Calculations on the (110) surface of PdNiSi2 [Pmm2] (11.4 Å film) with PBEsol yield an E_surf of 1.00 J/m^2.
Calculations on the (11-20) surface of CuPt-ordered InAlP2 [R3m] (10.1 Å film) with LDA (remark: doubtful: it includes the strain energy of another functional's geometry) yield an E_surf of 0.91 J/m^2.
With PET-OMat-S (machine-learned potential), we obtain for the (0 1 0) facet of CHfN2Nb2 [No. 44] (4.4 Å thick film) an E_surf of 1.31 J/m^2.
Calculations on the (11-20) facet of AlN4Sc3 [No. 166] (6.2 Å thick film) with PBE (remark: doubtful: it includes the strain energy of another functional's geometry) yield an E_surf of 2.40 J/m^2.
With LDA (VWN), we obtain for the (110) surface of HfZrN2 [P4/mmm] (4.6 Å film) (remark: doubtful: it includes the strain energy of another functional's geometry) an E_surf of 1.92 J/m^2.
Calculations on the (0 1 0) facet of Al6CoNi3Ru2 [No. 65] (6.2 Å thick film) with PBE yield an E_surf of 1.82 J/m^2.
With PBEsol, we obtain for the (1 0 0) facet of Ge2PdPt [No. 31] (7.3 Å thick film) an E_surf of 1.40 J/m^2.
Calculations on the (1 0 0) facet of As2Co2Th [No. 129] (4.1 Å thick film) with MACE-MPA-0 (machine-learned potential) yield an E_surf of 1.08 J/m^2.
With MACE-MPA-0 (machine-learned potential), we obtain for the (1 0 0) facet of B2Fe [No. 62] (11.9 Å thick film) an E_surf of 1.83 J/m^2.
With CHGNet 0.3.0 (machine-learned potential), we obtain for the (1 0 0) facet of LaMnSi [No. 129] (8.0 Å thick film) an E_surf of 0.84 J/m^2.
Calculations on the (11-20) surface of BeGeAs2 [R3m] (7.6 Å film) with SCAN (remark: doubtful: it includes the strain energy of another functional's geometry) yield an E_surf of 0.84 J/m^2.
With r2SCAN, we obtain for the (1 0 0) facet of GaSiTh [No. 119] (4.2 Å thick film) an E_surf of 1.26 J/m^2.
With PBEsol, we obtain for the (11-20) facet of LuO3Y [No. 194] (7.3 Å thick film) an E_surf of 1.27 J/m^2.
Calculations on the (1 1 0) facet of ferroelectric NNaO2 (14.8 Å thick film) with PBE+D3(BJ) (remark: doubtful: it includes the strain energy of another functional's geometry) yield an E_surf of 0.22 J/m^2.
With r2SCAN, we obtain for the (0 1 0) facet of S2SeTi3 [No. 8] (9.8 Å thick film) (remark: doubtful: it includes the strain energy of another functional's geometry) an E_surf of 1.61 J/m^2.
With LDA, we obtain for the (11-20) facet of BiNaS2 [No. 166] (6.1 Å thick film) an E_surf of 0.82 J/m^2.